Simulation summary

Al1 O4 Sr2(0 0 1) surface in I4/mmm, No. 139, t_film = 12.4 Å by DFT-r2SCAN → surface energy 0.67 J/m2
Ge1 S4 Se4 Sn3, S_Se^{0} (site 3 of 4) in a sheet, cell size N_atoms = 36 by HISS → computed widest gap near the Fermi level 1.601 eV, computed gap between filled and empty levels 1.601 eV